First-principles data

formula, system, method, result
third transition state in the aqueous cleavage of the Si-N bond of Si(OH)3-NHSi(CH3)3 (a cluster model of SiCN) by water (helped by H3PO4), "3 further explicit waters, etchant at 1 mol/L, associative path; at this point: Si-N breaks", B3LYP-D4/C-PCM, distance between the central Si and the leaving N 2.662 Å; abs(ν_imag) 49 cm⁻¹
first transition state for NH3-assisted hydrolysis of the Si–N bond in the silicon nitride cluster model Si(NH2)2(OH)-N(SiH3)2 in aqueous solution, "3 further explicit waters, etchant at 1 mol/L, associative path; at this point: Si-O forms and 2 H transfers", B3LYP-D4/C-PCM, distance between the central Si and the leaving N 1.769 Å; abs(ν_imag) 676 cm⁻¹; forming Si–O bond distance 1.909 Å; entering group–reaction centre–leaving group angle 93 °
fifth transition state in the aqueous cleavage of the Si-N bond of Si(OSiH3)2(NH2)-NHSiH3 (a cluster model of silicon oxynitride) by water (helped by NH3), "3 further explicit waters, etchant at 1 mol/L, associative path; at this point: Si-N breaks", B3LYP-D4/C-PCM, distance between the central Si and the leaving N 2.304 Å; abs(ν_imag) 98 cm⁻¹
the third transition state in the aqueous cleavage of the Si-N bond of Si(NH2)3-NH2 (a cluster model of silicon nitride) by NH3, "3 further explicit waters, etchant at 1 mol/L, associative path; at this point: H transfer", B3LYP-D4/C-PCM, distance between the central Si and the leaving N 2.064 Å; abs(ν_imag) 965 cm⁻¹
intermediate in the aqueous cleavage of the Si-N bond of Si(SiH3)3-NHSiH3 (a cluster model of silicon-rich nitride) by OH⁻, "3 further explicit waters, etchant at 1 mol/L, associative path; at this point: adduct", B3LYP-D4/C-PCM, distance between the central Si and the leaving N 1.778 Å; length of the new Si-O bond 1.821 Å; angle between the newly formed bond and the leaving-group bond 87 °
second intermediate in the aqueous cleavage of the Si-N bond of Si(NH2)2(OH)-NH2 (a cluster model of silicon nitride) by OH⁻ with N(CH3)4⁺, "3 further explicit waters, etchant at 1 mol/L, its parts already together, associative path; at this point: adduct", B3LYP-D4/C-PCM, distance between the central Si and the leaving N 2.155 Å
the first transition state in the aqueous cleavage of the Si-N bond of Si(OH)3-NHSiH3 (a cluster model of silicon nitride) by water, "2 further explicit waters, in pure water, associative path; at this point: Si-O forms and 2 H transfers", B3LYP-D4/C-PCM, distance between the central Si and the leaving N 1.960 Å; abs(ν_imag) 1042 cm⁻¹; forming Si–O bond distance 1.941 Å; entering group–reaction centre–leaving group angle 177 °
second intermediate in the aqueous cleavage of the Si-N bond of Si(NH2)F2-NHSiH3 (a cluster model of silicon nitride) by HF with HCl, "3 further explicit waters, etchant at 1 mol/L, its parts already together, associative path; at this point: adduct", B3LYP-D4/C-PCM, distance between the central Si and the leaving N 1.821 Å
"transition state 4 for H2PO4⁻-mediated Si-N bond scission in Si(NH2)2F-N(SiH3)2, a cluster model of SiN_x, in aqueous solution", "3 further explicit waters, etchant at 1 mol/L, associative path; at this point: H transfer", B3LYP-D4/C-PCM, distance between the central Si and the leaving N 1.949 Å; abs(ν_imag) 1019 cm⁻¹
"third intermediate of the wet etch of Si₃N₄ by aqueous HF, for cleavage of the Si-N bond of the cluster SiF3-NHSiH3", "2 further explicit waters, etchant at 1 mol/L, associative path; at this point: adduct", B3LYP-D4/C-PCM, distance between the central Si and the leaving N 1.961 Å; length of the new Si-O bond 1.884 Å; angle between the newly formed bond and the leaving-group bond 86 °
fifth transition state in the aqueous cleavage of the Si-N bond of Si(NHSiH3)(NH2)2-NHSiH3 (a cluster model of silicon nitride) by H2F3⁻, "3 further explicit waters, etchant at 1 mol/L, associative path; at this point: H transfer", B3LYP-D4/C-PCM, distance between the central Si and the leaving N 1.968 Å; abs(ν_imag) 989 cm⁻¹
the first intermediate in the aqueous cleavage of the Si-N bond of SiF3-NHSiF3 (a cluster model of silicon nitride) by HF2⁻, "3 further explicit waters, etchant at 1 mol/L, associative path; at this point: adduct", B3LYP-D4/C-PCM, distance between the central Si and the leaving N 1.736 Å; length of the new Si-O bond 1.711 Å; angle between the newly formed bond and the leaving-group bond 123 °
"transition state at which Si2H6 silylates Ta(N(CH3)2)5 in the gas phase, yielding Ta(N(CH3)2)4(SiH3) + SiH3N(CH3)2", singlet PES, ωB97X-D3(BJ), forming Si–N bond length 2.00 Å; Mayer's bond order for the nascent silicon-nitrogen bond 0.52
first intermediate in the aqueous cleavage of the Si-N bond of Si(SiH3)2(NH2)-NHSiH3 (a cluster model of silicon-rich nitride) by HF2⁻, "3 further explicit waters, etchant at 1 mol/L, associative path; at this point: adduct", B3LYP-D4/C-PCM, distance between the central Si and the leaving N 1.750 Å; length of the new Si-F bond 1.762 Å; angle between the newly formed bond and the leaving-group bond 91 °
fourth intermediate in the aqueous cleavage of the Si-N bond of Si(NH2)2(OH)-NH2 (a cluster model of silicon nitride) by H3PO4 with H3O⁺, "3 further explicit waters, etchant at 1 mol/L, its parts already together, associative path; at this point: adduct", B3LYP-D4/C-PCM, distance between the central Si and the leaving N 1.952 Å
reactant complex of the gas-phase addition MoO2Br2 + SiH3N(CH3)2 → MoO(N(CH3)2)(SiH3O)Br2, singlet state, ωB97X-D3(BJ), scissile Si–N bond distance 1.81 Å; silicon-nitrogen bond order from Mayer analysis for the bond that the reaction breaks 0.80; Mo–N distance (bond formed in the reaction) 2.31 Å; Mayer bond order for the molybdenum–nitrogen bond established in the course of the reaction 0.42; Si–O distance (bond formed in the reaction) 3.44 Å; Mayer bond order for the silicon–oxygen bond established in the course of the reaction 0.00
third intermediate in the aqueous cleavage of the Si-N bond of Si(CH3)(NH2)2-NHSiH3 (a cluster model of SiCN) by HF with HCl, "3 further explicit waters, etchant at 1 mol/L, its parts already together, associative path; at this point: adduct", B3LYP-D4/C-PCM, distance between the central Si and the leaving N 1.965 Å; length of the new Si-F bond 1.655 Å; angle between the newly formed bond and the leaving-group bond 87 °
"second saddle point on the aqueous acid-hydrolysis pathway of the Si-N bond in Si(NHSiH3)(OH)2-NHSiH3, a Si3N4 cluster model, with H3O⁺", "3 further explicit waters, etchant at 1 mol/L, associative path; at this point: H transfer", B3LYP-D4/C-PCM, distance between the central Si and the leaving N 1.991 Å
fourth transition state in the aqueous cleavage of the Si-N bond of Si(OH)2F-NHSiH3 (a cluster model of silicon nitride) by OH⁻ with N(CH3)4⁺, "3 further explicit waters, etchant at 1 mol/L, its parts already together, associative path; at this point: Si-N breaks", B3LYP-D4/C-PCM, distance between the central Si and the leaving N 2.335 Å; abs(ν_imag) 177 cm⁻¹
the first transition state in the aqueous cleavage of the Si-N bond of SiF3-N(SiH3)2 (a cluster model of silicon nitride) by HF2⁻, "2 further explicit waters, etchant at 1 mol/L, associative path; at this point: Si-F forms and H transfer", B3LYP-D4/C-PCM, distance between the central Si and the leaving N 1.684 Å; abs(ν_imag) 100 cm⁻¹; forming Si–F bond distance 2.457 Å; entering group–reaction centre–leaving group angle 81 °
the second transition state in the aqueous cleavage of the Si-N bond of Si(OH)3-N(CH3)SiH3 (a cluster model of SiCN) by water (helped by H3PO4), "3 further explicit waters, etchant at 1 mol/L, associative path; at this point: H transfer", B3LYP-D4/C-PCM, distance between the central Si and the leaving N 1.994 Å; abs(ν_imag) 685 cm⁻¹
TS4 of Si-N bond breaking in Si(NH2)2(OH)-NHSiH3 (SiN_x cluster model) by H3PO4 in water, "4 further explicit waters, etchant at 1 mol/L, associative path; at this point: H transfer", B3LYP-D4/C-PCM, distance between the central Si and the leaving N 1.805 Å; abs(ν_imag) 746 cm⁻¹
the fifth intermediate in the aqueous cleavage of the Si-N bond of Si(NH2)F2-N(SiH3)2 (a cluster model of silicon nitride) by water (helped by NH3), "3 further explicit waters, etchant at 1 mol/L, associative path; at this point: adduct", B3LYP-D4/C-PCM, distance between the central Si and the leaving N 1.849 Å
"intermediate 2 for OH⁻/N(CH3)4⁺ cleavage of the Si–N bond in Si(CH2SiH3)(OH)2–NHSiH3, a cluster model of SiCN, in water", "3 further explicit waters, etchant at 1 mol/L, its parts already together, associative path; at this point: adduct", B3LYP-D4/C-PCM, distance between the central Si and the leaving N 2.052 Å
product complex of the gas-phase silylation Co(Me-amd)2 + Si2H6 → Co(Me-amd)(SiH3) + SiH3N(C(CH3)(NCH3))(CH3), "quartet; Me-amd: N,N'-dimethylacetamidinate", ωB97X-D3(BJ), Si–N distance (bond formed in the reaction) 1.76 Å; Mayer bond order for the silicon–nitrogen bond established in the course of the reaction 1.02
TS1 for Si-N cleavage of Si(OH)3-NHSi(CH3)3 (SiCN cluster model) by HF + H3O⁺ in aqueous solution, "3 further explicit waters, etchant at 1 mol/L, its parts already together, associative path; at this point: Si-F forms", B3LYP-D4/C-PCM, distance between the central Si and the leaving N 1.847 Å; abs(ν_imag) 184 cm⁻¹; forming Si–F bond distance 2.340 Å; entering group–reaction centre–leaving group angle 172 °
Si(OH)3-NHSiH3 cluster (model of Si3N4) at the intermediate of aqueous Si-N bond cleavage by HF, "4 further explicit waters, etchant at 1 mol/L, associative path; at this point: adduct", B3LYP-D4/C-PCM, distance between the central Si and the leaving N 1.990 Å; length of the new Si-F bond 1.701 Å; angle between the newly formed bond and the leaving-group bond 176 °
first transition state in the aqueous cleavage of the Si-N bond of Si(OSiH3)2(NH2)-NHSiH3 (a cluster model of silicon oxynitride) by OH⁻ with N(CH3)4⁺, "3 further explicit waters, etchant at 1 mol/L, its parts already together, associative path; at this point: Si-O forms", B3LYP-D4/C-PCM, distance between the central Si and the leaving N 1.710 Å; abs(ν_imag) 88 cm⁻¹; forming Si–O bond distance 2.672 Å; entering group–reaction centre–leaving group angle 75 °
third intermediate in the aqueous cleavage of the Si-N bond of SiF3-NHSi(NH2)3 (a cluster model of silicon nitride) by HF with H3O⁺, "3 further explicit waters, etchant at 1 mol/L, its parts already together, associative path; at this point: adduct", B3LYP-D4/C-PCM, distance between the central Si and the leaving N 1.982 Å; length of the new Si-O bond 1.860 Å; angle between the newly formed bond and the leaving-group bond 87 °
SiF3-NHSiH3 cluster (model of Si3N4) at the intermediate of aqueous Si-N bond cleavage by HF, "no further explicit waters, etchant at 1 mol/L, associative path; at this point: adduct", B3LYP-D4/C-PCM, distance between the central Si and the leaving N 1.948 Å
"transition state 1 of the aqueous SiF3-NHSiH3 + H3PO4 reaction (Si-N cleavage, silicon nitride cluster model)", "2 further explicit waters, etchant at 1 mol/L, associative path; at this point: Si-O forms", B3LYP-D4/C-PCM, distance between the central Si and the leaving N 1.668 Å; abs(ν_imag) 35 cm⁻¹; forming Si–O bond distance 2.711 Å; entering group–reaction centre–leaving group angle 78 °
Si(OH)3-N(CH3)SiH3 cluster model of SiCN at the intermediate of its aqueous Si-N bond cleavage by HF with H3O⁺, "3 further explicit waters, etchant at 1 mol/L, its parts already together, associative path; at this point: adduct", B3LYP-D4/C-PCM, distance between the central Si and the leaving N 1.981 Å; length of the new Si-F bond 1.704 Å; angle between the newly formed bond and the leaving-group bond 178 °